Simulation summary

| Formula | Functional | Remark | Refractive index at 633 nm |
|---|---|---|---|
| non-crystalline Si₆₇H₃₃ (at.%, mass density 2.182 g cm⁻³) | r2SCAN with HSE06's shift | a learned potential made the glass; this method failed a lab check: refractive index | 3.709 |
| non-crystalline 75ZnO·25HfO₂ | r2SCAN with HSE06's shift | a learned potential made the glass | 2.024 |
| non-crystalline (In₂O₃)₀.₉₄(Ga₂O₃)₀.₀₆ | r2SCAN with HSE06's shift | a learned potential made the glass | 2.149 |
| non-crystalline 58.6ZnO·30.9SnO₂·10.5Ga₂O₃ | r2SCAN with HSE06's shift | a learned potential made the glass | 2.016 |